Calculated properties

- amorphous SiO2 with 4.1 OH per nm², reaction O-H* + RuCpEt(CO)2 → O-RuEt(CO)2* + CpH (RuCpEt(CO)2 = dicarbonyl(cyclopentadienyl)(ethyl)ruthenium) at a full inhibitor layer of (dimethylamino)trimethylsilane (bound by SiMe3(NMe2) + H* → SiC3H9* + C2H7N; 2.8 per nm²), less one molecule per cell,, 1.45 nm² cell, gas at 10 Pa: transition-state theory on r2SCAN+rVV10 (remark: not checked against measurements; one patch of a glass that a learned potential made; the slab has a lower form; with estimated vibrations) log10 of the net rate per site in s⁻¹, ignoring competing reactions (150 °C) -15.4, log10 of the net rate per site in s⁻¹, ignoring competing reactions (250 °C) -12.1, log10 of the net rate per site in s⁻¹, ignoring competing reactions (350 °C) -10.0